Computed values

An O atom (neighbours In at 2.05 Å (which has 6 O), In at 2.10 Å (5 O), In at 2.10 Å (5 O); 2.07 Å from the defect) at an O vacancy (charge +2; the missing O was bonded to 3 In; nearest metals In at 1.8 Å, In at 2.4 Å, In at 2.5 Å, In at 3.2 Å and In at 3.3 Å) in amorphous 10:1:1 indium-gallium-zinc oxide was studied in LAK ΔSCF on r2SCAN geometries (remark: not checked against measurements; a learned potential made the glass; without the cell's charged background, about 0.2 eV higher per unit of positive charge), where its O 1s binding energy relative to the average for oxygen in the defect-free film equals 0.46 eV.
Within CCSD(T)//ωB97X-D3(BJ), the gas-phase conversion of MoClF3 to MoF4 via protonolysis by HF with release of HCl (remark: the same calculation in ωB97M-V missed its lab check on transition metals' reaction enthalpies) is found to have a ΔH_rxn at 298 K of 20.6 kJ/mol.
Within PBEsol on HSE06 geometries, N on O's site next to Nb on Hf's site in monoclinic HfO2 in P21/c (charge +1, spin 1/2, on the O site with 3 Hf at a mean 2.08 Å, about C1 symmetry, nucleus: O with 3 Hf at 2.04 to 2.13 Å, 2.79 Å from the atom with the most spin) (remark: this charge is never the stable one) is found to have a ¹⁷O A_iso of -5.03 MHz, an anisotropic ¹⁷O hyperfine coupling constant b (A∥ = a + 2b) of -5.82 MHz and a net unpaired spin inside the atomic Voronoi polyhedron of 0.037 electrons.
N substituting for O next to Al substituting for La in hexagonal lanthanum oxide (charge +2, spin 1/2, on the O site with 4 La at a mean 2.39 Å, about C1 symmetry, nucleus: Al with 3 O at 1.78 Å and 1 N at 1.94 Å, part of the defect, 1.94 Å from the atom with the most spin) was studied in r2SCAN on HSE06 geometries (remark: the isotropic part lacks core polarization), where its isotropic hyperfine parameter a for ²⁷Al equals -26.9 MHz and its b(²⁷Al) = (A∥ − A_iso)/2 equals 1.40 MHz.
the gas-phase reaction CH2CCHNH2 → CHCCHNH2 + H was studied in CCSD(T)//PBE0-D3(BJ) (remark: not checked against measurements), where its enthalpy of reaction at 298 K equals 356.5 kJ/mol.
the reaction AlI* + H* → Al* + HI* on Al/Cu-terminated θ-CuAl2(101) was studied in harmonic transition-state theory on rev-vdW-DF2 (remark: this method missed its lab check on barriers; only an estimate, as no saddle converged), where its log10 of the forward rate constant in s⁻¹ at 200 °C, per site at unit coverages equals -5.1, its log10 of the forward rate constant in s⁻¹ at 300 °C, per site at unit coverages equals -1.9, its log10 of the forward rate constant in s⁻¹ at 400 °C, per site at unit coverages equals 0.4 and its common logarithm of the rate constant of the back reaction in s⁻¹ per site, at 300 °C and unit coverages equals 10.2.
Within r2SCAN ΔSCF on r2SCAN+rVV10 geometries, an N atom (in CH6AlN2; bonded to H, N and Al; accepting 2 H bonds from N, donating an H bond to N) of the adsorbed product of the step N-AlMe2* + N2H4 → N-AlMe(NHNH2)* + CH4 (earlier: AlMe3 monomer binds at N-H and loses Me as CH4) on (NH2 + H)/AlN(10-10) (one Al-NH2 bond per top Al, one N-H bond per top N) (surface coverage 1.08 nm⁻²) (remark: its lab check passed, but had no case like this; the product may have lower forms) is found to have a BE(N 1s) relative to E_vac of the surface prior to adsorption (single-line experimental calibration) of 402.32 eV, a N 1s relative binding energy (substrate line set to zero) of 1.45 eV, a ΔBE_initial(N 1s) vs. substrate peak of 0.51 eV and a screening component of the substrate-referenced nitrogen 1s binding-energy shift of 0.94 eV.
An O atom (bonded to 1 In, 1 Ga and 1 Zn; 3.39 Å from the defect) at an O vacancy with one H 3.0 Å away (charge -1; as H on metal; the missing O was bonded to 2 Ga and 1 Zn; the metals nearest to the vacant site are Zn at 1.8 Å, In at 2.0 Å, In at 2.5 Å, Ga at 3.3 Å and Ga at 3.5 Å) in amorphous 2:3:1 indium-gallium-zinc oxide was studied in LAK on r2SCAN geometries (remark: such values missed their lab check; a learned potential made the glass; metals trap two of the electrons, and in HSE06 such forms are almost never as stable as charge +1; includes a lasting rearrangement of the glass), where its nuclear quadrupole coupling constant C_Q of ¹⁷O equals 4.64 MHz.